| Compound | Space group | Case | Functional | Work function [eV] |
|---|---|---|---|---|
| Ti2Ni3Si4(110) surface | Cmce, #64 | 9.4-Å-thick slab | BEEF-vdW | 4.81 |
| Pt2AuSn4 | - | (0001) film, about 9 Å thick (on the ordered crystal's own axes), with Al for the outermost Sn | HSE06 | 4.54 |
| ScAl2Si2 | P-3m1 | (0001) surface, 6.2 Å film | PBEsol | 4.27 |
| Mg5PdAg4(110) surface | P4/mmm, #123 | 9.2-Å-thick slab | SOGGA | 4.04 |